Simulation summary

gas-phase dissociation GeCl3(OtBu) → GeCl2(OtBu) + Cl
functional: r²SCAN-D4//ωB97X-D3(BJ)
remark: not checked against measurements
bond dissociation energy at 0 K: 3.75 eV

additional aluminum atom in the amorphous Si2N2O matrix, charge state +1, EF at midgap, averaged over the lowest-energy site of each cell
functional: r2SCAN meta-GGA
remark: not checked against measurements; a learned potential made the glass; the guest binds to a flaw of the glass in some cells; the glass settled further in some cells
solution energy (against bulk Al): -0.09 eV
solution energy (against a free Al atom): -3.68 eV